formula, symmetry, functional, calculated smallest direct gap [eV]
La₅AgS₈, "I-4, no. 82", DFT-HSE06, 2.828
Zn₃S₂Se, "R3m, no. 160", PBE0, 3.423